First-principles data

| formula | space group | functional | result |
|---|---|---|---|
| MnGe₂Cl₆ | C2/m, No. 12 | r²SCAN+U+rVV10 shifted to the HSE06 gap | refractive index at 589 nm (at 30° from c) 2.10; refractive index at 589 nm (at 27° from a) 2.19; refractive index at 589 nm (along b) 2.24 |
| SrLaPS | R3m | r²SCAN+rVV10 shifted to the HSE06 gap | refractive index at 589 nm (across c) 3.24; refractive index at 589 nm (along c) 3.29 |
| Ba₂SrI₆ | P6̄2m, No. 189 | r²SCAN+rVV10 shifted to the HSE06 gap | refractive index at 589 nm (across c) 2.15; refractive index at 589 nm (along c) 2.11 |
| Ba(ClO₄)₂ | Fddd, No. 70 | r²SCAN shifted to the HSE06 gap | refractive index at 589 nm (along a) 1.66; refractive index at 589 nm (along b) 1.67; refractive index at 589 nm (along c) 1.65 |
| K₂CdSnBr₆ | R3, No. 146 | r²SCAN+rVV10 shifted to the HSE06 gap | refractive index at 589 nm (across c) 2.15; refractive index at 589 nm (along c) 2.13 |
| RbGdMnS3 | Cmcm | r²SCAN+rVV10 shifted to the HSE06 gap | refractive index at 589 nm (along a) 2.34; refractive index at 589 nm (along b) 2.12; refractive index at 589 nm (along c) 2.37 |
| Ca₃Ga₂As₄ | Pnnm, No. 58 | r²SCAN shifted to the HSE06 gap | refractive index at 589 nm (along a) 3.40; refractive index at 589 nm (along b) 3.72; refractive index at 589 nm (along c) 3.69 |
| LaAuTe2 | Pm | r²SCAN+rVV10 shifted to the HSE06 gap | refractive index at 589 nm (along a) 3.70; refractive index at 589 nm (along b) 4.36; refractive index at 589 nm (perpendicular to the ab plane) 4.61 |
| Sr4CoRe2O12 | R-3m | r²SCAN+U shifted to the HSE06 gap | refractive index at 589 nm (across c) 2.65; refractive index at 589 nm (along c) 2.61 |
| Ba2YAlS5 | Cmc21 | r²SCAN+rVV10 shifted to the HSE06 gap | refractive index at 589 nm (along a) 2.33; refractive index at 589 nm (along b) 2.29; refractive index at 589 nm (along c) 2.29 |
| BaSc₂Te₄ | Pnma, No. 62 | r²SCAN+rVV10 shifted to the HSE06 gap | refractive index at 589 nm (along a) 3.59; refractive index at 589 nm (along b) 4.01; refractive index at 589 nm (along c) 3.79 |
| Li3Nb7O19 | P63/m | r²SCAN shifted to the HSE06 gap | refractive index at 589 nm (across c) 2.37; refractive index at 589 nm (along c) 2.44 |
| C10H17ON | P1 | r²SCAN+rVV10 shifted to the HSE06 gap | refractive index at 589 nm (at 46° from a) 1.57; refractive index at 589 nm (at 54° from b) 1.58; refractive index at 589 nm (at 43° from c) 1.67 |
| Sr₄Ga₂O₇ | P2₁/c, No. 14 | r²SCAN shifted to the HSE06 gap | refractive index at 589 nm (at 33° from a) 1.82; refractive index at 589 nm (at 41° from c) 1.82; refractive index at 589 nm (along b) 1.83 |
| Li₂CdNpF₈ | I4̄, No. 82 | r²SCAN shifted to the HSE06 gap | refractive index at 589 nm (across c) 1.54; refractive index at 589 nm (along c) 1.57 |
| Hg₂SiF₈ | C2/m, No. 12 | r²SCAN shifted to the HSE06 gap | refractive index at 589 nm (along b) 1.55; refractive index at 589 nm (at 29° from a) 1.63; refractive index at 589 nm (at 20° from c) 1.65 |